DFT results

When Al(CH3CH(CH2)CH3)3 adsorbed on Al-terminated θ-CuAl2(001) precovered with 2.7 (Cp) per nm² (1.83 nm² cell) is calculated with RPBE//rev-vdW-DF2 (remark: the same calculation in rev-vdW-DF2 missed its lab check on clean surfaces; an adsorbed state may be short-lived; it binds differently on the clean surface), the change in adsorption energy from the clean surface (positive if weaker) is 0.24 eV. We ran rev-vdW-DF2 on Ru(acac)2(CO)2 adsorbed on Al-terminated RuAl(100) precovered with 4.3 C2H5 per nm² (1.61 nm² cell, acac: acetylacetonate) (remark: this method missed its lab check on clean surfaces; it binds differently on the clean surface) and found that its change in adsorption energy from the clean surface (positive if weaker) is 2.89 eV. When SiH4 adsorbed on Ru/Si-terminated CsCl-type RuSi(110) precovered with 14.4 Si per nm² (0.97 nm² cell) is calculated with RPBE//rev-vdW-DF2 (remark: the same calculation in rev-vdW-DF2 missed its lab check on clean surfaces; an adsorbed state may be short-lived; it may split as it lands; it binds differently on the clean surface), the change in adsorption energy from the clean surface (positive if weaker) is 1.03 eV. When Mo((CH3)3CN)2(N(CH3)2)2 adsorbed on Mo(321) precovered with 5.4 CO per nm² (1.67 nm² cell) is calculated with r2SCAN+rVV10//rev-vdW-DF2 (remark: the same calculation in rev-vdW-DF2 missed its lab check on clean surfaces; an adsorbed state may be short-lived), the change in adsorption energy from the clean surface (positive if weaker) is 1.54 eV. We ran rev-vdW-DF2 on AlH3(N(CH3)3) adsorbed on Al/Co-terminated CoAl(110) precovered with 3.3 CH2CHCH2 per nm² (0.91 nm² cell) (remark: this method missed its lab check on clean surfaces; it may split as it lands) and found that its change in adsorption energy from the clean surface (positive if weaker) is 0.69 eV. We ran r2SCAN+rVV10//rev-vdW-DF2 on Ni(CH2CHCH2)Cp adsorbed on Ni/Si-terminated NiSi(111) precovered with 1.9 (Cp) per nm² (1.54 nm² cell) (remark: the same calculation in rev-vdW-DF2 missed its lab check on clean surfaces; the clean surface's cell may differ in width) and found that its change in adsorption energy from the clean surface (positive if weaker) is -0.03 eV. When CH3OH adsorbed on (10-15)-oriented ruthenium after prior adsorption of 1.8 C₅H₅ groups per nm² (1.69 nm² cell) is calculated with r2SCAN+rVV10//rev-vdW-DF2 (remark: the same calculation in rev-vdW-DF2 missed its lab check on clean surfaces; the clean surface's cell may differ in width), the change in adsorption energy from the clean surface (positive if weaker) is 0.27 eV. We ran RPBE//rev-vdW-DF2 on SiCl4 on Co/Si-terminated CoSi(100) with 13.7 preadsorbed Si atoms per nm² (1.17 nm² cell) (remark: the same calculation in rev-vdW-DF2 missed its lab check on clean surfaces; it binds differently on the clean surface) and found that its change in adsorption energy from the clean surface (positive if weaker) is -0.02 eV. When CH2OH adsorbed on Ir(111) precovered with 1.9 hfac per nm² (1.61 nm² cell, hfac: hexafluoroacetylacetonate) is calculated with optB88-vdW//rev-vdW-DF2 (remark: the same calculation in rev-vdW-DF2 missed its lab check on clean surfaces; the clean surface's cell may differ in width), the change in adsorption energy from the clean surface (positive if weaker) is -0.01 eV. When CO2 adsorbed on Rh(211) precovered with 9.4 CO per nm² (1.07 nm² cell) is calculated with r2SCAN+rVV10//rev-vdW-DF2 (remark: the same calculation in rev-vdW-DF2 missed its lab check on clean surfaces; the slab's lower magnetic state isn't used; it binds differently on the clean surface), the change in adsorption energy from the clean surface (positive if weaker) is 0.77 eV. We ran RPBE//rev-vdW-DF2 on adsorbed H2 on IrAl(110) (mixed Al/Ir termination, H precoverage 11.7 nm⁻²) (1.02 nm² cell) (remark: the same calculation in rev-vdW-DF2 missed its lab check on clean surfaces; it may split as it lands) and found that its change in adsorption energy from the clean surface (positive if weaker) is 0.01 eV. When an Al(CH3)3 adsorbate on Al-terminated Al3Ti(110) bearing 10.0 Cl atoms nm⁻² (1.4 nm² cell) is calculated with r2SCAN+rVV10//rev-vdW-DF2 (remark: the same calculation in rev-vdW-DF2 missed its lab check on clean surfaces; the surface itself rearranges; an adsorbed state may be short-lived; the layer has a lower arrangement that the search missed; may include a further rebuilding of the surface; it binds differently on the clean surface), the change in adsorption energy from the clean surface (positive if weaker) is 0.55 eV.